Computed values

[DFT (LDA)] orthorhombic MoRuCoAl in Pmmm, No. 47: enthalpy of formation = -0.17 eV atom⁻¹
[SevenNet-l3i5 (machine-learned potential)] rhombohedral Co3Sn4 in R-3m, No. 166: V/N = 17.6 A^3/atom